W-Ru-Al compound WRuAl2 (Ama2) by r2SCAN => EPC constant λ 0.703, electronic mean free path ℓ at 300 K 1.932 nm
calcium magnesium selenide CaMgSe2 (P4/mmm) by PBEsol => calculated lowest direct bandgap 1.404 eV
calcium lanthanum selenide CaLa2Se4 (Fd-3m), fixed SrLa2Se4 cell by PBEsol => low-frequency dielectric constant 14.1
CuAl2-type NiZr2 by HSE12s => lowest ω_opt(Γ) (< 0 if imaginary) 127.4 cm⁻¹
BaSiP2O8 (C2/m), at 3 GPa by r²SCAN+D4 (remark: without LO-TO splitting) => highest phonon wavenumber at q = 0 (without LO–TO splitting) 1228 cm⁻¹
magnesium yttrium oxide MgY3O (Pm-3m) by PBEsol => formation energy per atom -1.27 eV atom⁻¹
CaK4Se2SnTe2 (Pm), fixed K4SnPbSe2Te2 cell by r2SCAN => low-frequency dielectric constant 9.4
In2B4As3N3 (P3m1) by LDA => cell volume per atom 11.9 Å³/atom
calcium nickel fluoride CaNiF6 (R-3), +4.5% axial strain in the [1-100] direction by r2SCAN => low-frequency dielectric constant 5.6
GeS2 (germanium disulfide) (Fdd2), shear strain of +3% between the [001] and [010] directions by mBJ => calculated lowest direct bandgap 3.537 eV
Co2Si (Fm-3m), -2% biaxial strain in the (001) plane by WC => density of states within about 0.2 eV of the Fermi energy 1.473 states/eV per atom, Fermi-surface average of v_F 2.974 10⁵ m/s, spin polarization P close to the Fermi level -22.52 %, maximum site-projected spin moment 0.162 Bohr magnetons
manganese tin sulfide Mn2SnS4 (Cmmm) by PBEsol+DMFT => long-time d-shell moment in the paramagnet (maximum over sites) 4.783 Bohr magnetons, highest instantaneous on-site magnetic moment of the d electrons 4.806 Bohr magnetons
Zr-Ti-Ga compound Zr4TiGa (P4/mmm) by r2SCAN => cell volume per atom 20.9 Å³/atom
silver zinc gallium telluride AgZn2GaTe4 (I-42m) by optPBE-vdW => formation energy per atom -0.36 eV atom⁻¹
B20 AlPd, shear strain of +1.5% between the [110] and [001] directions by HSE12s => density of states within about 0.2 eV of the Fermi energy 0.212 states/eV per atom, strain energy E_s 0.817 meV per atom, σ_shear 1.123 GPa
AlClS (P-1) by rVV10 => cell volume per atom 23.8 Å³/atom
Y-Zr compound YZr3 (Pmm2) by PBEsol => resistivity ρ at 300 K 55.2 μΩ cm
AsRhTe (P2_13) by PBEsol => cell volume per atom 19.4 Å³/atom
Pt-Mg compound Pt5Mg (P4/mmm) by EAM (force field) => isotropic shear modulus μ (Hill approximation) 42.41 GPa, VRH Young's modulus 117.2 GPa, elastic stiffness coefficient c11 274.4 GPa, elastic stiffness coefficient c12 115.1 GPa, elastic stiffness coefficient c13 131.7 GPa, elastic stiffness coefficient c33 198.0 GPa
platinum nickel oxide PtNi3O6 (R3), +1% isotropic strain within the (0001) plane by HSE06 => net magnetic moment μ 0.00 μ_B/atom
calcium magnesium bismuth hydride CaMgBiH (P4/nmm) by PBEsol => formation energy per atom -0.56 eV atom⁻¹
LiCaZrAu (F-43m) by PET-MAD-S 1.6 (machine-learned potential) => isotropic shear modulus μ (Hill approximation) 25.96 GPa, VRH Young's modulus 68.69 GPa, elastic stiffness coefficient c11 100.6 GPa, elastic stiffness coefficient c12 46.86 GPa, elastic stiffness coefficient c44 25.36 GPa, Poisson's ratio (Hill) 0.323
In5P2As3 (Cm) by r2SCAN (remark: without LO-TO splitting) => highest phonon wavenumber at q = 0 (without LO–TO splitting) 319 cm⁻¹
Y2Sc2Ge2N (I4/mmm) by r2SCAN => unit-cell parameter a 4.298 Å, c-axis length 15.13 Å, density 5.073 g/cm^3, mean distance to the closest neighbouring atom 2.488 Å